VMoGaC (P-6m2, No. 187)
functional: r²SCAN
plasma frequency: 3.96 eV
rms band velocity at the Fermi level: 4.13 ×10⁵ m/s
ρλ: 13.8 ×10⁻¹⁶ Ω m²
lowest free-carrier plasma energy: 1.51 eV
largest principal plasma frequency: 4.73 eV
resistivity scaling figure of merit ρλ for the best axis: 9.80 ×10⁻¹⁶ Ω m²

InCr4S8 (F-43m, No. 216)
functional: r²SCAN
plasma frequency: 0.67 eV
rms band velocity at the Fermi level: 0.59 ×10⁵ m/s
ρλ: 68.4 ×10⁻¹⁶ Ω m²
degree of spin polarization of the current: 100 %

La11Cu4Zn9 (Cmmm, No. 65)
functional: r²SCAN
plasma frequency: 2.23 eV
rms band velocity at the Fermi level: 2.39 ×10⁵ m/s
ρλ: 26.5 ×10⁻¹⁶ Ω m²
lowest free-carrier plasma energy: 1.58 eV
largest principal plasma frequency: 2.69 eV
resistivity scaling figure of merit ρλ for the best axis: 19.0 ×10⁻¹⁶ Ω m²

La2Ag2In (Cmmm)
functional: r²SCAN
plasma frequency: 3.50 eV
rms band velocity at the Fermi level: 4.10 ×10⁵ m/s
ρλ: 18.4 ×10⁻¹⁶ Ω m²
lowest free-carrier plasma energy: 3.04 eV
largest principal plasma frequency: 4.07 eV
resistivity scaling figure of merit ρλ for the best axis: 13.8 ×10⁻¹⁶ Ω m²

Y3PdPt2In3 (P-62m, No. 189)
functional: r²SCAN
plasma frequency: 3.99 eV
rms band velocity at the Fermi level: 4.12 ×10⁵ m/s
ρλ: 15.7 ×10⁻¹⁶ Ω m²
lowest free-carrier plasma energy: 3.11 eV
largest principal plasma frequency: 5.33 eV
resistivity scaling figure of merit ρλ for the best axis: 9.34 ×10⁻¹⁶ Ω m²

VRhIrPt (Pmmm, No. 47)
functional: r²SCAN
plasma frequency: 5.72 eV
rms band velocity at the Fermi level: 4.85 ×10⁵ m/s
ρλ: 7.94 ×10⁻¹⁶ Ω m²
lowest free-carrier plasma energy: 5.68 eV
largest principal plasma frequency: 5.79 eV
resistivity scaling figure of merit ρλ for the best axis: 7.84 ×10⁻¹⁶ Ω m²

NbCrIr6 (P-6m2, No. 187)
functional: r²SCAN
plasma frequency: 4.38 eV
rms band velocity at the Fermi level: 4.27 ×10⁵ m/s
ρλ: 11.8 ×10⁻¹⁶ Ω m²
lowest free-carrier plasma energy: 3.88 eV
largest principal plasma frequency: 4.61 eV
resistivity scaling figure of merit ρλ for the best axis: 10.8 ×10⁻¹⁶ Ω m²

Na4NiCr3Se8 (R-3m, No. 166)
functional: r²SCAN
plasma frequency: 0.89 eV
rms band velocity at the Fermi level: 2.36 ×10⁵ m/s
ρλ: 160 ×10⁻¹⁶ Ω m²
lowest free-carrier plasma energy: 0.46 eV
largest principal plasma frequency: 1.04 eV
resistivity scaling figure of merit ρλ for the best axis: 119 ×10⁻¹⁶ Ω m²

CrSe2 (P-3m1)
functional: r²SCAN+rVV10
plasma frequency: 3.96 eV
rms band velocity at the Fermi level: 4.97 ×10⁵ m/s
ρλ: 16.2 ×10⁻¹⁶ Ω m²
lowest free-carrier plasma energy: 3.24 eV
largest principal plasma frequency: 4.28 eV
resistivity scaling figure of merit ρλ for the best axis: 13.8 ×10⁻¹⁶ Ω m²

Rh2Pt6Cu (C2/m, No. 12)
functional: r²SCAN
plasma frequency: 4.59 eV
rms band velocity at the Fermi level: 3.21 ×10⁵ m/s
ρλ: 8.81 ×10⁻¹⁶ Ω m²
lowest free-carrier plasma energy: 4.00 eV
largest principal plasma frequency: 5.09 eV
resistivity scaling figure of merit ρλ for the best axis: 7.69 ×10⁻¹⁶ Ω m²

ThCo9Si2 (I41/amd, No. 141)
functional: r²SCAN
plasma frequency: 2.24 eV
rms band velocity at the Fermi level: 1.96 ×10⁵ m/s
ρλ: 25.9 ×10⁻¹⁶ Ω m²
lowest free-carrier plasma energy: 2.13 eV
largest principal plasma frequency: 2.45 eV
resistivity scaling figure of merit ρλ for the best axis: 23.1 ×10⁻¹⁶ Ω m²

YNi2In4 (Pnma)
functional: r²SCAN
plasma frequency: 4.05 eV
rms band velocity at the Fermi level: 5.40 ×10⁵ m/s
ρλ: 17.1 ×10⁻¹⁶ Ω m²
lowest free-carrier plasma energy: 2.35 eV
largest principal plasma frequency: 5.66 eV
resistivity scaling figure of merit ρλ for the best axis: 9.08 ×10⁻¹⁶ Ω m²

Ir2Zn3 (C2/m, No. 12)
functional: r²SCAN
plasma frequency: 4.40 eV
rms band velocity at the Fermi level: 4.95 ×10⁵ m/s
ρλ: 13.3 ×10⁻¹⁶ Ω m²
lowest free-carrier plasma energy: 3.73 eV
largest principal plasma frequency: 4.92 eV
resistivity scaling figure of merit ρλ for the best axis: 11.6 ×10⁻¹⁶ Ω m²

Hf3Ge (I-4, No. 82)
functional: r²SCAN
plasma frequency: 1.85 eV
rms band velocity at the Fermi level: 1.86 ×10⁵ m/s
ρλ: 28.6 ×10⁻¹⁶ Ω m²
lowest free-carrier plasma energy: 1.55 eV
largest principal plasma frequency: 2.33 eV
resistivity scaling figure of merit ρλ for the best axis: 18.7 ×10⁻¹⁶ Ω m²

MgIn4 (C2, No. 5)
functional: r²SCAN
plasma frequency: 6.25 eV
rms band velocity at the Fermi level: 9.56 ×10⁵ m/s
ρλ: 12.7 ×10⁻¹⁶ Ω m²
lowest free-carrier plasma energy: 5.63 eV
largest principal plasma frequency: 6.85 eV
resistivity scaling figure of merit ρλ for the best axis: 11.0 ×10⁻¹⁶ Ω m²

BiWO4 (Cmcm, No. 63)
functional: r²SCAN+U
plasma frequency: 2.71 eV
rms band velocity at the Fermi level: 7.06 ×10⁵ m/s
ρλ: 48.1 ×10⁻¹⁶ Ω m²
lowest free-carrier plasma energy: 0.47 eV
largest principal plasma frequency: 3.62 eV
resistivity scaling figure of merit ρλ for the best axis: 28.0 ×10⁻¹⁶ Ω m²

YAuAl (Pnma)
functional: r²SCAN
plasma frequency: 3.58 eV
rms band velocity at the Fermi level: 4.42 ×10⁵ m/s
ρλ: 18.4 ×10⁻¹⁶ Ω m²
lowest free-carrier plasma energy: 2.80 eV
largest principal plasma frequency: 4.52 eV
resistivity scaling figure of merit ρλ for the best axis: 11.3 ×10⁻¹⁶ Ω m²

BaIrAgGa2 (P4/mmm, No. 123)
functional: r²SCAN
plasma frequency: 2.73 eV
rms band velocity at the Fermi level: 4.88 ×10⁵ m/s
ρλ: 39.5 ×10⁻¹⁶ Ω m²
lowest free-carrier plasma energy: 2.20 eV
largest principal plasma frequency: 2.96 eV
resistivity scaling figure of merit ρλ for the best axis: 35.3 ×10⁻¹⁶ Ω m²

La8CoIrAu2 (P2/m, No. 10)
functional: r²SCAN
plasma frequency: 2.49 eV
rms band velocity at the Fermi level: 2.55 ×10⁵ m/s
ρλ: 22.3 ×10⁻¹⁶ Ω m²
lowest free-carrier plasma energy: 2.14 eV
largest principal plasma frequency: 2.77 eV
resistivity scaling figure of merit ρλ for the best axis: 18.5 ×10⁻¹⁶ Ω m²

Fe3RhPd4 (Pmma)
functional: r²SCAN
plasma frequency: 4.41 eV
rms band velocity at the Fermi level: 4.39 ×10⁵ m/s
ρλ: 14.1 ×10⁻¹⁶ Ω m²
lowest free-carrier plasma energy: 4.20 eV
largest principal plasma frequency: 4.67 eV
resistivity scaling figure of merit ρλ for the best axis: 12.9 ×10⁻¹⁶ Ω m²

Ti8IrAl2 (Immm, No. 71)
functional: r²SCAN
plasma frequency: 1.95 eV
rms band velocity at the Fermi level: 1.83 ×10⁵ m/s
ρλ: 25.6 ×10⁻¹⁶ Ω m²
lowest free-carrier plasma energy: 1.37 eV
largest principal plasma frequency: 2.32 eV
resistivity scaling figure of merit ρλ for the best axis: 18.9 ×10⁻¹⁶ Ω m²

Zr8Co2Zn (C2/m, No. 12)
functional: r²SCAN
plasma frequency: 2.43 eV
rms band velocity at the Fermi level: 2.97 ×10⁵ m/s
ρλ: 25.8 ×10⁻¹⁶ Ω m²
lowest free-carrier plasma energy: 1.99 eV
largest principal plasma frequency: 3.06 eV
resistivity scaling figure of merit ρλ for the best axis: 17.4 ×10⁻¹⁶ Ω m²

MnUSe4 (P2/m, No. 10)
functional: r²SCAN+rVV10
plasma frequency: 1.62 eV
rms band velocity at the Fermi level: 3.04 ×10⁵ m/s
ρλ: 61.1 ×10⁻¹⁶ Ω m²
lowest free-carrier plasma energy: 0.85 eV
largest principal plasma frequency: 1.89 eV
resistivity scaling figure of merit ρλ for the best axis: 45.6 ×10⁻¹⁶ Ω m²

Mn2Pd3Au4 (C2/m, No. 12)
functional: r²SCAN
plasma frequency: 4.39 eV
rms band velocity at the Fermi level: 6.36 ×10⁵ m/s
ρλ: 17.1 ×10⁻¹⁶ Ω m²
lowest free-carrier plasma energy: 3.65 eV
largest principal plasma frequency: 5.12 eV
resistivity scaling figure of merit ρλ for the best axis: 13.1 ×10⁻¹⁶ Ω m²

K4Pa3PuTe8 (R-3m, No. 166)
functional: r²SCAN+rVV10
plasma frequency: 0.61 eV
rms band velocity at the Fermi level: 0.98 ×10⁵ m/s
ρλ: 143 ×10⁻¹⁶ Ω m²
lowest free-carrier plasma energy: 0.42 eV
largest principal plasma frequency: 0.69 eV
resistivity scaling figure of merit ρλ for the best axis: 112 ×10⁻¹⁶ Ω m²

La2Si3 (P-1)
functional: r²SCAN
plasma frequency: 1.84 eV
rms band velocity at the Fermi level: 2.64 ×10⁵ m/s
ρλ: 41.2 ×10⁻¹⁶ Ω m²
lowest free-carrier plasma energy: 1.52 eV
largest principal plasma frequency: 2.09 eV
resistivity scaling figure of merit ρλ for the best axis: 32.7 ×10⁻¹⁶ Ω m²

Y2PdGa (P4/mmm, No. 123)
functional: r²SCAN
plasma frequency: 3.75 eV
rms band velocity at the Fermi level: 4.57 ×10⁵ m/s
ρλ: 17.5 ×10⁻¹⁶ Ω m²
lowest free-carrier plasma energy: 3.02 eV
largest principal plasma frequency: 4.07 eV
resistivity scaling figure of merit ρλ for the best axis: 15.7 ×10⁻¹⁶ Ω m²

CaAu11Si (C2/m)
functional: r²SCAN
plasma frequency: 4.90 eV
rms band velocity at the Fermi level: 7.65 ×10⁵ m/s
ρλ: 16.5 ×10⁻¹⁶ Ω m²
lowest free-carrier plasma energy: 4.68 eV
largest principal plasma frequency: 5.08 eV
resistivity scaling figure of merit ρλ for the best axis: 15.8 ×10⁻¹⁶ Ω m²

Hg2TcF5 (C2/m, No. 12)
functional: r²SCAN+rVV10
plasma frequency: 3.05 eV
rms band velocity at the Fermi level: 7.49 ×10⁵ m/s
ρλ: 41.6 ×10⁻¹⁶ Ω m²
lowest free-carrier plasma energy: 0.44 eV
largest principal plasma frequency: 5.20 eV
resistivity scaling figure of merit ρλ for the best axis: 14.5 ×10⁻¹⁶ Ω m²

NbFeRuPt (Pmmm)
functional: r²SCAN
plasma frequency: 4.86 eV
rms band velocity at the Fermi level: 5.38 ×10⁵ m/s
ρλ: 12.4 ×10⁻¹⁶ Ω m²
lowest free-carrier plasma energy: 4.77 eV
largest principal plasma frequency: 4.94 eV
resistivity scaling figure of merit ρλ for the best axis: 12.1 ×10⁻¹⁶ Ω m²

Hf3PdPt2Zn2Al (Amm2, No. 38)
functional: r²SCAN
plasma frequency: 3.86 eV
rms band velocity at the Fermi level: 4.82 ×10⁵ m/s
ρλ: 16.8 ×10⁻¹⁶ Ω m²
lowest free-carrier plasma energy: 2.05 eV
largest principal plasma frequency: 5.79 eV
resistivity scaling figure of merit ρλ for the best axis: 7.97 ×10⁻¹⁶ Ω m²

ZnAl4 (R-3m, No. 166)
functional: r²SCAN
plasma frequency: 10.61 eV
rms band velocity at the Fermi level: 14.3 ×10⁵ m/s
ρλ: 6.45 ×10⁻¹⁶ Ω m²
lowest free-carrier plasma energy: 10.49 eV
largest principal plasma frequency: 10.68 eV
resistivity scaling figure of merit ρλ for the best axis: 6.35 ×10⁻¹⁶ Ω m²